Crystal & Space group & Method & Compression modulus [GPa] \\
\hline
monoclinic HfS3 (hafnium trisulfide) & P21/m & r²SCAN+D3(BJ) & 46 \\